At the DFT-HSE06 level, NiP2TeO9 (space group Pnma) shows a sizes of the largest moments within atomic spheres (Ni) of 1.73 μB. According to DFT-HSE06, CuZrTiO₅ (space group P2₁2₁2₁) has a sizes of the largest moments within atomic spheres (Cu) of 0.73 μB.